Simulation summary

R-3 MnTiO3(10-14) on F-43m InP(110) | r2SCAN+rVV10 | work of separation: 0.704 J m⁻² | shortest film–substrate distance: 2.15 angstrom | interface dipole potential: -0.108 eV
MnSc3C4 in Immm, orthorhombic | r²SCAN | maximum atomic magnetic moment μ_max: 2.56 μB | saturation magnetic polarisation J_s: 0.00 T | Fermi-level spin polarization magnitude: 0.00 % | min(E_non-FM) − E_FM: -43 meV per magnetic atom
Ag(111)–tetragonal zirconia-type HfO2(001) interface | r2SCAN+rVV10 (remark: this method failed a lab check: a work of adhesion's change between two substrates) | work of separation: 0.630 J m⁻² | W_adh (upper limit 2 × metal surface energy): 0.629 J m⁻² | Young contact angle θ_Y: 119 °
BN/MgAl2S4 heterobilayer | r2SCAN+rVV10 | interlayer binding energy: 14.0 meV/Å² | d_int: 3.58 angstrom | interface dipole energy: -0.0599 eV
tetragonal BaTe3(100) grown on rhombohedral RbPrSe2(0001) | r2SCAN+rVV10 | work of separation: 0.376 J m⁻² | shortest film–substrate distance: 3.20 angstrom | interface dipole potential: 2.83 eV
rhombohedral RbSmS2(10-11)/rhombohedral Sb2Te3(0001) heterostructure, coincidence cell 2 | r2SCAN+rVV10 with HSE06 band edges (remark: 4f levels left out) | band offset VBM(RbSmS2) − VBM(Sb2Te3): -0.834 eV | band offset CBM(RbSmS2) − CBM(Sb2Te3): 2.04 eV
B2 YAg(110) grown on cubic FeNi3(100), coincidence cell 4 | r2SCAN+rVV10 | work of separation: 3.41 J m⁻² | shortest film–substrate distance: 2.50 angstrom | contact potential: -1.35 eV
CdMgTe (18.75% Cd)/Hg0.6875Cd0.125Mg0.1875S0.0625Te0.9375 heterostructure, (001) orientation, at the in-plane lattice constant of CdTe | HSE06+SOC | band offset CBM(Hg0.6875Cd0.125Mg0.1875S0.0625Te0.9375) − CBM(Cd0.1875Mg0.8125Te): -1.50 eV | band offset VBM(Cd0.1875Mg0.8125Te) − VBM(Hg0.6875Cd0.125Mg0.1875S0.0625Te0.9375): -0.708 eV | theoretical bandgap of Cd0.1875Mg0.8125Te: 2.54 eV | theoretical bandgap of Hg0.6875Cd0.125Mg0.1875S0.0625Te0.9375: 0.333 eV
ZnCdSe (50% Zn)/Zn0.1875Cd0.125Mg0.6875Se heterostructure, (001) orientation, at the in-plane lattice constant of InP | HSE06+SOC | band offset CBM(Zn0.1875Cd0.125Mg0.6875Se) − CBM(Zn0.5Cd0.5Se): 0.615 eV | band offset VBM(Zn0.5Cd0.5Se) − VBM(Zn0.1875Cd0.125Mg0.6875Se): 0.539 eV | theoretical bandgap of Zn0.5Cd0.5Se: 1.75 eV | theoretical bandgap of Zn0.1875Cd0.125Mg0.6875Se: 2.90 eV
tetragonal BaTiO3(100)/sulvanite-type Cu3TaTe4(110) heterostructure | r2SCAN+rVV10 with HSE06 band edges | band offset VBM(BaTiO3) − VBM(Cu3TaTe4): -2.92 eV | band offset CBM(BaTiO3) − CBM(Cu3TaTe4): -1.26 eV
orthorhombic Sr2Ta2O7(010) grown on rhombohedral AlF3(10-14) | r2SCAN+rVV10 | work of separation: 1.06 J m⁻² | shortest film–substrate distance: 1.96 angstrom | interface dipole potential: -4.61 eV
orthorhombic RuGa2(010) grown on SiO2(101) [P41212] | r2SCAN+rVV10 | shortest film–substrate distance: 1.88 angstrom | interface dipole potential: -2.57 eV